Calculated properties

| formula | case | method | remark | result |
|---|---|---|---|---|
| pristine β-Si3N4(10-10) | surface Si atom (bonded to 3 N, and to N of the adsorbate; 0.4 Å above the adsorbate-free surface's top heavy atom) beside intact adsorbed SiMe3(NMe2), adsorbate coverage of 0.76 per nm² | r2SCAN ΔSCF on r2SCAN+rVV10 geometries | its lab check passed, but had no case like this; a bond of the surface opens | core-level Si 2p3/2 binding energy (from the vacuum level of the adsorbate-free surface, calibrated to one measured line) 107.88 eV; core-level Si 2p3/2 binding-energy shift (relative to the substrate's own line) 0.49 eV; initial-state part of the Si 2p3/2 shift (relative to the substrate's own line) 0.43 eV; final-state (screening) part of the Si 2p3/2 shift (relative to the substrate's own line) 0.06 eV |
| bare Si0.5Ge0.5(100), with buckled dimers (p(2×2)) | surface Si atom (bonded to 2 Si and Ge, and to Si of the adsorbate; 0.5 Å below the adsorbate-free surface's top heavy atom) beside reacted Si2H6 (split into SiH3 (on Si) and SiH3 (on Ge)), coverage 0.82 per nm² | HSE06 ΔSCF on r2SCAN+rVV10 geometries | its lab check passed, but had no case like this; one random arrangement of the alloy; other products may be lower | core-level Si 2p3/2 binding energy (from the vacuum level of the adsorbate-free surface, calibrated to one measured line) 104.12 eV; core-level Si 2p3/2 binding-energy shift (relative to the substrate's own line) -0.11 eV |
| hydroxylated (0001) surface of wurtzite ZnO with 5.6 bridging OH groups per nm² | Si atom (bonded to 2 H and 2 Cl, and to O of the surface) of intact adsorbed SiH2Cl2, adsorbate coverage of 0.92 per nm² | HSE06 ΔSCF on r2SCAN+rVV10 geometries | its lab check passed, but had no case like this; the slab has an unscreened polarization field; the slab's own field lowers the top's lines by roughly 0.2 eV against the substrate's; at best metastable, as a reacted form is lower; a bond of the surface opens | core-level Si 2p3/2 binding energy (from the vacuum level of the adsorbate-free surface, calibrated to one measured line) 105.41 eV |
| pristine W(110) | Si atom (in SiH2; bonded to 2 H, and to 3 W of the surface) of reacted SiH3Cl (split into SiH3 (on W) and Cl (on W)), adsorbate coverage of 0.88 per nm² | RPBE ΔSCF on r2SCAN+rVV10 geometries | its lab check passed, but had no case like this; other products may be lower | core-level Si 2p3/2 binding energy (from the Fermi level, calibrated to one measured line) 99.82 eV |